Compound, Symmetry, Functional, Remark, Net magnetic moment [μB per atom]
sodium zinc iodide (Na₂ZnI₄), Pnma, r2SCAN+rVV10, -, 0.00
magnesium cadmium zinc selenide (MgCdZn₂Se₄), I4̄, r2SCAN+rVV10, -, 0.00
GeSiTe₃, P2₁/c, r2SCAN, -, 0.00
Ag2GaAlTe4, I-4, r2SCAN, -, 0.00
Zr6ZnN, P-1, r2SCAN, -, 0.00
intermetallic ScPd₅Sn, P4/mmm, r2SCAN, -, 0.00
intermetallic BaZn₅, Cmcm, r2SCAN+rVV10, -, 0.00
Bi6O8S, C2/m, HSE06, -, 0.00
erbium nickel silicide (ErNiSi₃), Cmmm, r2SCAN, 4f moments left out, 0.00
HfBr, R-3m, r2SCAN, -, 0.00
lanthanum palladium arsenide (La₂₈Pd₁₁As), Cm, r2SCAN, the magnetic order is undecided, 0.05
intermetallic Ti₃Re₂Ag, P4/mmm, r2SCAN+rVV10, -, 0.00
fluorite-type scandium dihydride, -, r2SCAN, -, 0.00
orthorhombic zinc tin nitride, Pna2₁, HSEsol, -, 0.00
strontium antimonide (SrSb₂), P2₁/m, r2SCAN+rVV10, -, 0.00
thallium mercury tin telluride (Tl₂HgSnTe₄), I4̄2m, r2SCANh, -, 0.00
lanthanum zinc gallium carbide (La₂ZnGaC₂), Cm, r2SCAN, -, 0.00
zinc titanium tin nitride (Zn₈Ti₇SnN₁₆), P1, r2SCANh, -, 0.00
bismuth magnesium manganese oxide (Bi₂MgMnO₆), R3, r2SCAN, -, 0.00
copper germanide (Cu₁₅Ge₄), I4̄3d, PBEsol, -, 0.00
sodium yttrium telluride (NaYTe₂), R3̄m, r2SCAN+rVV10, -, 0.00
GdSiB, P-6m2, r2SCAN+rVV10, -, 0.00
Sr2CuF6, Cmce, r2SCAN+U, the magnetic order is undecided, 0.11
strontium lead oxide (Sr₆PbO₈), Fm3̄m, HSE06, -, 0.00